Calculated properties

DFT-r2SCAN gives Mo substituting for Al at the Σ3 (111)[1-10] symmetric tilt grain boundary in CsCl-type NiAl (3.52 solute atoms per nm²) a shortest Mo–Ni interatomic distance of 2.58 Å, a shortest Mo–Al interatomic distance of 2.92 Å, a Bader charge of the Mo solute of 0.57 e and a segregation-induced normal expansion of the grain boundary, relative to the undecorated boundary of 0.06 Å.